Computed values

At the LAK ΔSCF on r2SCAN geometries level, an In atom (with a share of the trapped electrons; neighbours O at 2.20, 2.22, 2.30, 2.41 and 2.42 Å; nearest metal In at 2.84 Å; 1.85 Å from the defect) at an O vacancy with one H 2.1 Å away (charge -1; as H on metal; the missing O was bonded to 3 In; the metals nearest to the vacant site are In at 1.6 Å, In at 1.8 Å, In at 2.1 Å, In at 3.6 Å and In at 3.8 Å) in a-In2O3 (remark: not checked against measurements; a learned potential made the glass; it may ionize in a larger cell; metals trap two of the electrons, and in HSE06 such forms are almost never as stable as charge +1; without the cell's charged background, about 0.2 eV higher per unit of positive charge) shows an In 3d core-level binding energy shift relative to the In average in the defect-free film of -0.30 eV.
According to PBEsol, the band of the skeletal bend at C bonded to O and Ru (mixed with the antisymmetric Ru-C stretch of C bonded to O and Ru; skeletal bend at Ru bonded to six C and N; the lower in wavenumber of 2 such; one mode per cell) at the reacting site after the step Ru(chd)(CO)3 → Ru(chd)(CO)2* + CO (chd = 1,3-cyclohexadiene) on NH2/NH-terminated β-Si3N4(0001) (6.0 NH2 nm⁻², 6.0 NH nm⁻²) (lateral cell size 1.5 nm²) (remark: such values missed their lab check in r2SCAN+rVV10; the product may have lower forms) has a ν̃_harm of 451 cm-1.